Calculated properties

CCSD(T)//ωB97X-D3(BJ) run on gas-phase dissociation SiMe2(OSiMe3) → SiMe2 + OSiMe3 (remark: not checked against measurements) finished: bond dissociation energy at 0 K = 4.61 eV
CCSD(T)//ωB97X-D3(BJ) run on the gas-phase dissociation Zr(NH2)2 → Zr(NH2) + NH2 (remark: not checked against measurements; a ground state's spin is unsure) finished: bond dissociation energy at 0 K = 4.20 eV
CCSD(T)//ωB97X-D3(BJ) run on gas-phase dissociation TaCl(NMe2) → Ta(NMe2) + Cl (remark: not checked against measurements; a ground state's spin is unsure) finished: bond dissociation energy at 0 K = 5.01 eV
r2SCAN-D4//ωB97X-D3(BJ) run on gas-phase dissociation TeCl(NMe2) → Te(NMe2) + Cl (remark: not checked against measurements) finished: bond dissociation energy at 0 K = 2.73 eV